First-principles data

Formula & Symmetry & Case & Theory & Result & lab value \\
\hline
Zr6CO2 & - & (10-10) film, slab thickness of about 15 Å, surface indexed in the ordered cell & PBEsol & cell parameter a 5.185 angstrom; b lattice parameter 5.626 angstrom; average nearest-neighbor distance 2.228 angstrom; thickness t measured between outermost atomic centres 12.73 angstrom & - \\
In4Al2P5Sb & P1 & - & r²SCAN & cell parameter a 4.156 angstrom; b lattice parameter 7.184 angstrom; lattice parameter c 10.95 angstrom & - \\
VRh3 & Pm-3m & Hf substituting for V, 1 in 8 & PBEsol & cell parameter a 3.773 angstrom; ⟨dNN⟩ (dopant site, 12-fold coordination) 2.729 angstrom; change in cell volume per atom 1.465 % & - \\
N5S5Cl & C2/c, no. 15 & Se_Cl defect, 1 out of 4 & r2SCAN+D3(BJ) & cell parameter a 7.960 angstrom; b lattice parameter 14.22 angstrom; lattice parameter c 7.261 angstrom; ⟨dNN⟩ (dopant site, 16-fold coordination) 3.414 angstrom; change in cell volume per atom 0.463 % & - \\
ZrPd2Sb & P63/mmc, no. 194 & Si_Sb defect, 1 out of 8 & r²SCAN & cell parameter a 4.419 angstrom; lattice parameter c 8.727 angstrom; ⟨dNN⟩ (dopant site, 6-fold coordination) 2.498 angstrom; change in cell volume per atom -1.299 % & - \\
Sc5TeSe5 & P-1 & - & r²SCAN & cell parameter a 5.549 angstrom; b lattice parameter 6.730 angstrom; lattice parameter c 7.804 angstrom & - \\
CsCl-type PdIn & - & Ga_Pd defect, 1 out of 16 & r²SCAN & cell parameter a 3.279 angstrom; ⟨dNN⟩ (dopant site, 8-fold coordination) 2.903 angstrom; change in cell volume per atom 1.080 % & - \\
scheelite-type CaMoO4 & I41/a & - & HSE06 & cell parameter a 5.240 angstrom; lattice parameter c 11.46 angstrom & a = 5.226, c = 11.43 Å (scheelite, 298 K, X-ray diffraction) \\
WMoS2Se2 & P-6m2, no. 187 & Te_S defect, 1 out of 8 & r2SCAN+D3(BJ) & cell parameter a 3.253 angstrom; lattice parameter c 12.92 angstrom; ⟨dNN⟩ (dopant site, 3-fold coordination) 2.702 angstrom; change in cell volume per atom 3.109 % & - \\
YAlSi & I41md & - & r²SCAN & cell parameter a 4.108 angstrom; lattice parameter c 14.43 angstrom; density 3.926 g/cm3; average nearest-neighbor distance 2.631 angstrom; smallest interatomic separation 2.381 angstrom & - \\
Sn2Sb2Te5 & Cm, no. 8 & - & PBEsol & cell parameter a 13.69 angstrom; b lattice parameter 6.184 angstrom; lattice parameter c 9.690 angstrom & - \\
HfAu2Al & Fm-3m, no. 225 & Pt_Au defect, 1 out of 16 & r²SCAN & cell parameter a 6.563 angstrom; ⟨dNN⟩ (dopant site, 8-fold coordination) 2.782 angstrom; change in cell volume per atom -0.417 % & - \\
Au2SnBi2 & P21/m & - & r²SCAN & cell parameter a 5.778 angstrom; b lattice parameter 4.319 angstrom; lattice parameter c 10.84 angstrom; density 11.43 g/cm3; average nearest-neighbor distance 2.786 angstrom; conventional-cell β 91.00 deg & - \\
TiPt4S10 & P-3m1 & - & r2SCAN+D3(BJ) & cell parameter a 3.524 angstrom; lattice parameter c 26.32 angstrom & - \\
TiTaCu2Ge4 & P4mm, no. 99 & - & r²SCAN & cell parameter a 3.661 angstrom; lattice parameter c 8.903 angstrom & - \\
Sc3AlO6 & C2/m, no. 12 & - & HSE06 & cell parameter a 9.150 angstrom; b lattice parameter 5.341 angstrom; lattice parameter c 5.090 angstrom & - \\
L10 NiFe & - & Ga_Fe defect, 1 out of 16 & PBEsol & cell parameter a 2.479 angstrom; lattice parameter c 3.527 angstrom; ⟨dNN⟩ (dopant site, 12-fold coordination) 2.507 angstrom; change in cell volume per atom 0.642 % & - \\
W3Ru & Pm-3n, no. 223 & Nb_W defect, 1 out of 24 & r²SCAN & cell parameter a 4.986 angstrom; ⟨dNN⟩ (dopant site, 14-fold coordination) 2.908 angstrom; change in cell volume per atom 0.348 % & - \\
A-site-ordered perovskite GdMn4Cu3O12 & - & - & PBEsol & cell parameter a 7.182 angstrom & - \\
MgBi2O6 & P42/mnm, no. 136 & Pb_Bi defect, 1 out of 8 & r²SCAN & cell parameter a 4.856 angstrom; lattice parameter c 9.777 angstrom; ⟨dNN⟩ (dopant site, 6-fold coordination) 2.160 angstrom; change in cell volume per atom 0.697 % & - \\
Ta4WSe10 & - & sheet & r²SCAN & cell parameter a 3.437 angstrom; b lattice parameter 14.99 angstrom; thickness t measured between outermost atomic centres 3.397 angstrom & - \\
ordered Sr0.8Ca0.2O & I4/m, no. 87 & Y_Ca defect, 1 out of 4 & r²SCAN & cell parameter a 8.028 angstrom; lattice parameter c 5.106 angstrom; ⟨dNN⟩ (dopant site, 6-fold coordination) 2.360 angstrom; change in cell volume per atom -0.299 % & - \\
SrCa2Pt9 & R-3m, no. 166 & - & r²SCAN & cell parameter a 5.414 angstrom; lattice parameter c 26.41 angstrom & - \\
HfZr6In & P-6m2, no. 187 & Ta_Zr defect (site 1 of 2), doped with 16.7% tantalum & r²SCAN & cell parameter a 6.305 angstrom; lattice parameter c 5.107 angstrom; ⟨dNN⟩ (dopant site, 12-fold coordination) 3.144 angstrom; change in cell volume per atom -3.402 % & - \\